Simulation summary

Calculations on HfZrTa2Si2 in I4mm with MS0 (remark: doubtful: it includes the strain energy of another functional's geometry) yield an E_f of -0.60 eV atom⁻¹.

Calculations on Cd4Se2STe in Cmmm with HSE yield an E_f of -0.51 eV atom⁻¹.